Calculated properties

* CaPbTeBr2 (P2/m): DFT-LDA (remark: doubtful: it includes the strain energy of another functional's geometry) energy of mixing from Pb2TeBr2 and Ca2TeBr2 in the R-3m structure -3.059 meV/atom